- second transition state in the aqueous cleavage of the Ga-Sb bond of Ga(OH)2(H2O)-SbH2 (a cluster model of GaSb) by acid hydrolysis with H3O⁺, 3 further explicit waters, etchant at 1 mol/L, hydrolysis; at this point: Ga-O forms and Ga-Sb breaks: ωB97M-V/SMD//B3LYP-D4 Wiberg bond order (WBO) of the gallium–antimony bond to the leaving group 0.75, IAO-derived charge of the gallium center 1.12 e, IAO-derived partial atomic charge on the Sb being displaced 0.71 e, Wiberg bond index (WBI) for the incipient Ga–O bond 0.11
- transition state in the aqueous cleavage of the Ga-Sb bond of GaCl2(H2O)-SbH2 (a cluster model of GaSb) by H3PO4, 3 further explicit waters, etchant at 1 mol/L, direct path with no adduct; at this point: Ga-O forms, Ga-Sb breaks and 2 H transfers: ωB97M-V/SMD//B3LYP-D4 Wiberg bond order (WBO) of the gallium–antimony bond to the leaving group 0.84, IAO-derived charge of the gallium center 0.75 e, IAO-derived partial atomic charge on the Sb being displaced 0.44 e, Wiberg bond index (WBI) for the incipient Ga–O bond 0.39